With r2SCAN molecular dynamics, we obtain for the recoil ejection of W from the surface of clean W(110) surface after addition of 7.1 F/nm² (kick along the outward normal to the W atom, which has 10 W-W and 2 W-F bonds to the surface and lies 1.55 Å below the highest atom, 0.85 nm² cell at 0 K, one trajectory after a recoil of 11.98 eV) a potential energy change at 169.57 fs of 9.84 eV, a potential energy change at 231.68 fs of 10.03 eV and a potential energy change at 316.67 fs of 9.91 eV.
Calculations on one impact of a neutral 50 eV Ar atom on mixed H/F-terminated Si(111) obtained by exchanging 5.2 H per nm² for F on the fully H-capped top Si atoms (incident along the normal, aimed at a point 0.1 Å from the highest Si atom, on a line that passes 0.10 Å from H 1.5 Å above the top and 0.10 Å from Si at the top, slab at 0 K, depths below the host's highest atom, negative above it) with r2SCAN molecular dynamics (remark: one trajectory, not a mean) yield a potential energy change at 23.8 fs of 9.35 eV, a potential energy change at 31.4 fs of 11.77 eV, a potential energy change at 107 fs of 20.47 eV, a potential energy change at 224 fs of 16.11 eV, a potential energy change at 290 fs of 14.26 eV and a potential energy change at 345.5 fs of 12.43 eV.